HISS gives the (010) surface of orthorhombic Pd3Pt4 (Immm) (3.9 Å film) an E_vac − EF of 5.5 eV.

DFT-PBEsol predicts that a neutral C_i center in orthorhombic Zr3B4 (Immm) (35-atom cell, B-rich) has an energy of formation of -0.1 eV.

DFT-PBEsol predicts that the (11-20) surface of hexagonal PtMnGe (P-6m2) (8.5 Å film) has a mean NN distance of 2.521 angstrom, a film thickness t from the outermost nuclear positions of 6.846 angstrom and a minimum nearest-neighbour distance of 2.442 angstrom.

DFT-HSE06 predicts that orthorhombic SnAg2SeTe2 (Cmc21) (remark: doubtful) has a hole effective mass (harmonic mean over directions) of 0.854 m0.

r²SCAN+rVV10 predicts that a neutral Nb-on-Fe antisite in Nb2FePtSn2 (I-42d) (24-atom cell) has a net spin magnetisation per cell of 2.923 μ_B and a maximum spin magnetic moment on a single atom of 1.306 μ_B.

rVV10 predicts that a sheet of hexagonal PbAt2 (P63mc) (1 layer) has an electron band mass of 0.19 m0.

DFT-PBEsol predicts that a (110) film of CV2 (about 7 Å thick, with Cr for the outermost V) has a mean NN distance of 1.920 angstrom, a thickness between the outermost atoms of 5.704 angstrom and a dNN between a substituted site and the rest of the film of 1.853 angstrom.

DFT (LDA) gives the (11-20) surface of hexagonal CoIr (P-6m2) (6.6 Å film) a density of states within about 0.2 eV of the Fermi energy of 1.768 states/eV per atom, a degree of spin polarisation around EF of -23.31 % and a maximum spin magnetic moment on a single atom of 1.684 μ_B.

r²SCAN+rVV10 predicts that the (001) surface of tetragonal Rh3Ti2 (I4/mmm) (14.9 Å film) has a density of states within about 0.2 eV of the Fermi energy of 0.642 states/eV per atom.

DFT-PBEsol gives the (100) surface of tetragonal GaAg3Pd4 (I4/mmm) (8.3 Å film) a surface energy σ of 1.4 J/m².

WC gives trigonal CuNi2Co4 (P3m1) a density of states within about 0.4 eV of the Fermi energy of 0.989 states/eV per atom, a degree of spin polarisation around EF of -57.38 % and a maximum spin magnetic moment on a single atom of 1.648 μ_B.

DFT-PBEsol gives a Ce_Ba center in NaCl-type BaO (25% Ce) (remark: doubtful: the moment doesn't fit the electron count, so bands are partly filled on this k-mesh) a net spin magnetisation per cell of 1.585 μ_B and a maximum spin magnetic moment on a single atom of 0.996 μ_B.

OFR2 predicts that MnFeGa12 (Amm2) has a density of states within about 0.4 eV of the Fermi energy of 0.370 states/eV per atom.

DFT-r2SCAN gives monoclinic Cr2Zr3N5 (C2/m) a magnetic moment per atom of 0.5 μB/atom.

GAM predicts that the (110) surface of beta-CrRbCl3 (12.0 Å film) (remark: not the ground state; doubtful: it includes the strain energy of another functional's geometry) has a surface energy σ of 0.1 J/m².

DFT-PBEsol predicts that the (10-10) surface of NiAs-type AlP (18.6 Å film) has an E_vac − EF of 5.7 eV.